Computed values

compound & space group & system & method & result \\
\hline
trigonal Zn$_4$GeTe$_5$ & P3m1, #156 & hydrogen interstitial & r²SCAN+rVV10, against HSE06's band edges & depth ΔE of the deepest defect level from the closer of E$_c$ and E$_v$ 0.53 eV; defect donor level below the conduction band edge 1.09 eV; acceptor ionization energy ΔE$_A$ from the valence band edge 0.53 eV; defect formation energy of interstitial hydrogen in the +1 charge state for E$_F$ at the top of the valence band 1.25 eV \\
HoIrSi & Pnma & - & r2SCAN & elastic shear modulus 82 GPa; elastic modulus (E) 210 GPa \\
cubic Tl$_3$AsTe$_3$ & P2$_1$3, #198 & - & r²SCAN+rVV10 & elastic shear modulus 8 GPa; elastic modulus (E) 22 GPa \\
orthorhombic intermetallic Er$_5$Pd$_2$Au & Pnma, #62 & - & r2SCAN & formation energy from the elements -0.70 eV atom⁻¹ \\
cubic Cs$_2$SiI$_6$ & Fm$\bar{3}$m, #225 & hydrogen interstitial & r²SCAN, against HSE06's band edges & defect donor level below the conduction band edge 0.33 eV; depth ΔE of the deepest defect level from the closer of E$_c$ and E$_v$ 0.33 eV; defect formation energy of interstitial hydrogen in the +1 charge state for E$_F$ at the top of the valence band 0.32 eV \\
rhombohedral Ba$_9$MnSn$_9$Ge$_8$ (barium manganese tin germanide) & R3m, #160 & - & r2SCAN & density 5.63 g/cc; energy above the convex hull of competing phases 52 meV atom⁻¹; crystal binding energy relative to isolated atoms 3.63 eV atom⁻¹ \\
tetragonal RbHgBr$_3$ (rubidium mercury bromide) & P4/mmm, #123 & - & r2SCAN & ion-clamped dielectric constant (r²SCAN) 4.23 \\
orthorhombic Li$_4$GeSiO$_6$ & Pmn2$_1$, #31 & - & r2SCAN & bulk elastic modulus 79 GPa \\